ωB97M-V//ωB97X-D3(BJ) gives gaseous CoBr(CO)2 (name: bromodicarbonylcobalt) (remark: not checked against measurements; spin-contaminated) a vertical electron affinity of 1.26 eV and an anion vertical detachment energy of 1.95 eV.
HSE06 ΔSCF on r²SCAN geometries predicts that an O atom (neighbours Zn at 1.95 Å (which has 5 O), Zn at 2.00 Å (4 O), In at 2.05 Å (6 O); 3.69 Å from the defect) at an O vacancy holding one H (charge -1; as H on metal; the missing O was bonded to 1 In and 2 Zn; nearest metals Zn at 1.9 Å, In at 2.2 Å, Zn at 2.4 Å, Ga at 3.0 Å and Zn at 3.5 Å) in amorphous InGaZnO4 (remark: not checked against measurements; a learned potential made the glass; metals trap two of the electrons, and in HSE06 such forms are almost never as stable as charge +1; without the cell's charged background, about 0.2 eV higher per unit of positive charge) has a core-level O 1s binding-energy shift (relative to its element's mean in the defect-free film) of -1.15 eV.
scalar-relativistic r²SCAN gives an isolated pair of neutral Ne and Ru atoms (lowest electronic state found, classical scattering by the repulsive part of the potential, by centre-of-mass energy) (remark: not checked against measurements) a momentum-transfer cross section (at 100 eV) of 3.12 Å², a momentum-transfer cross section (at 300 eV) of 1.80 Å², a momentum-transfer cross section (at 1000 eV) of 0.915 Å² and a momentum-transfer cross section (at 3000 eV) of 0.429 Å².
RPBE//rev-vdW-DF2 predicts that atomic Cl adsorbed on Si-terminated C49-TiSi2(021) (axes a < c < b) (remark: the same calculation in rev-vdW-DF2 missed its lab check on binding energies) has a harmonic free energy of adsorption at 10 Pa (200 °C) of -2.22 eV, a harmonic free energy of adsorption at 10 Pa (300 °C) of -2.01 eV and a harmonic free energy of adsorption at 10 Pa (400 °C) of -1.80 eV.
DFT (PBEsol) gives rutile-phase TiO2 with 3 substitutional Sn on the Ti sublattice per 8-formula-unit supercell (one quasi-random supercell, fully relaxed lattice, C2 symmetry, parent rutile axes a ≤ b) (remark: the same calculation in PBEsol on the r2SCAN+rVV10 structure missed its lab check; functionals give different space groups) an optical permittivity along a of 5.81, an optical permittivity along b of 5.81 and an optical permittivity along c of 6.87.
r2SCAN meta-GGA gives an O atom (bonded to 2 Ga; 3.97 Å from the defect) at interstitial H (charge -1; as H on metal; nearest metals Zn at 1.7 Å, Zn at 1.7 Å, Zn at 2.4 Å, Zn at 3.1 Å and In at 3.1 Å) in amorphous phase of In-Ga-Zn-O with 1:3:2 cation stoichiometry (remark: such values missed their lab check; a learned potential made the glass; usually not the lowest form at this charge) a quadrupole coupling C_Q of ¹⁷O of 4.72 MHz and a field-gradient asymmetry η of 0.80.
HSE06-D3(BJ) on r²SCAN+rVV10 geometries gives unsupported defect-free hexagonal BL SiO2 carrying a single nitrogen atom (at the point of landing) a net spin moment of 3 μB and a calculated gap between the filled and empty levels at Γ (in a periodic sheet of 84 atoms) of 6.58 eV.
r²SCAN on r²SCAN+rVV10 geometries gives a C atom (in C5H9N2, which has no bond to the surface; bonded to H, C and N; one of 2 alike) of reacted 1,3-dimethylimidazol-2-ylidene (turned into C5H9N2 (with H from the slab, with no bond to the surface)) on amorphous SiO2 with 4.1 OH groups/nm² (surface concentration Γ = 0.69 nm⁻²) (remark: one small patch, and a learned potential made the glass; the surface is metastable, as it has a lower form; other products may be lower) a Bader charge of C (ground state) of 0.38 e, a Bader charge of C (with the core hole, counting its charge) of -0.74 e and an adsorbate's gain of Bader electrons with the core hole (which overstates the charge transfer) of 0.06.
PBEsol on r²SCAN geometries gives the CTB on (111) in GaP (space group F-43m) (rotation-type twin) (remark: not checked against measurements) a fault energy of 16.2 mJ/m².
r2SCAN meta-GGA gives P substituting for Cu at the (101)[010] symmetric tilt grain boundary in θ-CuAl2 (1.08 solute atoms per nm²) (remark: not checked against measurements; a lower structure of the clean boundary exists; the solute's site lies off the boundary plane) a segregation energy from the same sort of site in bulk CuAl2 (negative if bound) (most stable site) of -0.01 eV.
scalar-relativistic MP2 predicts that a two-atom system of uncharged P and Mo in free space (lowest-energy state found, with respect to the isolated atoms) (remark: not checked against measurements) has an interaction energy (1.2 Å apart) of 42.15 eV, an interaction energy (1.3 Å apart) of 26.52 eV, an interaction energy (1.4 Å apart) of 15.51 eV, an interaction energy (1.5 Å apart) of 8.194 eV, an interaction energy (1.6 Å apart) of 3.371 eV and an interaction energy (1.8 Å apart) of -1.301 eV.
DFT (PBEsol) predicts that Pr-doped m-ZrO2 (P21/c), 6.25 cat% Pr, with 1.56% compensating O vacancies (0 GPa, Zr30Pr2O63 quasirandom supercell, single configuration) (remark: not checked against measurements) has a mean optical permittivity of 5.26.
DD-PBE0 on r²SCAN geometries predicts that sp²-bonded amorphous BN with a single La interstitial (E_F = E_g/2 above the VBM) (remark: not checked against measurements; the glass is a bond-switching model) has a most stable charge state of 1 e.
r²SCAN+rVV10 predicts that polar α-In2Se3-type monolayer Ga2Se3 covered with a monolayer of HfSe2 (1×1/1×1 interface, polar sheet strained to commensurability, its P toward HfSe2, contact on its CN = 4 side) (remark: not checked against measurements; rough, as the gap is nearly or fully closed) has a valence band maximum relative to the vacuum above (at 0.28 of the way from Γ to M) of -5.054 eV, a share of the valence band maximum on layer 1 from the bottom of 100 %, a share of the valence band maximum on layer 2 from the bottom of 0.00 %, a conduction band minimum relative to the vacuum above (at M) of -4.989 eV, a share of the conduction band minimum on layer 1 from the bottom of 1 % and a share of the conduction band minimum on layer 2 from the bottom of 99 %.
r2SCAN meta-GGA gives the CsCl-type NiAl(110) / 4 atomic planes of W2N (fcc metal with ordered N in half of its octahedral holes)(001) / CsCl-type NiAl(110) junction (films in order from the bottom, supercell of 3/2/3 surface cells, strained ≤ 3.7% to match, close-packed rows of each film at 11° then 11° to those of the film below) (remark: an idealized interface) an interlayer spacing (between the lower NiAl and the W2N) of 2.33 Å, a shortest Al-N distance (between the lower NiAl and the W2N) of 2.24 Å, a shortest Al-W distance (between the lower NiAl and the W2N) of 2.65 Å, a shortest Ni-N distance (between the lower NiAl and the W2N) of 3.28 Å and a shortest Ni-W distance (between the lower NiAl and the W2N) of 2.44 Å.
PBEsol + defect scattering theory gives a boron substitutional on silicon in TaSi2 (space group P6222) (remark: not checked against measurements) a residual resistivity in the dilute limit (averaged over directions) of 4.91 μΩ cm per at.%.